Calculated properties

TiGa2 (Cmmm) was studied in r2SCAN meta-GGA, where its interband ε2 (0.5 eV) equals 49, its interband ε2 (0.75 eV) equals 36, its interband ε2 (1 eV) equals 30, its interband ε2 (1.25 eV) equals 32, its interband ε2 (1.5 eV) equals 24 and its interband ε2 (2 eV) equals 23.
orthorhombic LaPdZnAl2 (Imm2) was studied in r2SCAN meta-GGA, where its interband ε2 (0.5 eV) equals 60, its interband ε2 (0.75 eV) equals 53, its interband ε2 (1 eV) equals 45, its interband ε2 (1.25 eV) equals 27, its interband ε2 (1.5 eV) equals 21 and its interband ε2 (2 eV) equals 15.
IrPdSb4 (P21/c) was studied in r2SCAN meta-GGA, where its interband ε2 (0.5 eV) equals 53, its interband ε2 (0.75 eV) equals 22, its interband ε2 (1 eV) equals 18, its interband ε2 (1.25 eV) equals 22, its interband ε2 (1.5 eV) equals 23 and its interband ε2 (2 eV) equals 30.
monoclinic Ta3Mo7 (C2/m) was studied in r2SCAN meta-GGA, where its interband ε2 (3 eV) equals 20 and its interband ε2 (5 eV) equals 19.
Within r2SCAN meta-GGA, hexagonal Y3RhGa5 (P-62m) is found to have an interband ε2 (0.5 eV) of 45, an interband ε2 (0.75 eV) of 27, an interband ε2 (1 eV) of 30, an interband ε2 (1.25 eV) of 20, an interband ε2 (1.5 eV) of 17 and an interband ε2 (2 eV) of 23.
tetragonal Sc3GaAl2 (P4/mmm) was studied in r2SCAN meta-GGA, where its interband ε2 (0.5 eV) equals 11, its interband ε2 (0.75 eV) equals 14, its interband ε2 (1 eV) equals 19, its interband ε2 (1.25 eV) equals 28, its interband ε2 (1.5 eV) equals 40 and its interband ε2 (2 eV) equals 29.
Within r2SCAN meta-GGA, NiIr4 (I4/m) is found to have an interband ε2 (3 eV) of 19 and an interband ε2 (5 eV) of 6.4.
Within r²SCAN+rVV10, trigonal NiVTe (P-3m1) is found to have an interband ε2 (3 eV) of 10 and an interband ε2 (5 eV) of 7.6.